DFT results

crystal; symmetry; case; theory; remark; result
Ba2LaSbO6; No. 12; neutral point defect V_Ba, Ba-rich; DFT-r2SCAN; -; "unrelaxed defect formation energy 10.34 eV; variation of the total magnetic moment 2 Bohr magnetons"
GeO2; No. 136; V_O-mediated C_O diffusion, rutile, neutral, unpaired electrons: 2; DFT-HSE06; In HSE06 the form with 0 unpaired electrons is 0.08 eV lower, and its own barrier is 2.84 eV; "barrier to long-range migration in three dimensions 2.81 eV; peak energy of the highest guest-atom jump 2.65 eV"